DFT results

NiVO3 (space group P-1)
functional: r2SCAN+U
spin-phonon shift Δω_s-ph at q = 0: 25 cm⁻¹
lowest q = 0 optical vibrational frequency among the two magnetically ordered states: 183 cm⁻¹